DFT results

When AlGaPN (I-4m2) is calculated with DFT (LDA), the average volume per atom is 13 Å3/atom.

When hexagonal AgBa₂LiSb₂ (P-6m2) is calculated with mTASK (remark: doubtful), the average electron effective mass is 0.36 m_0.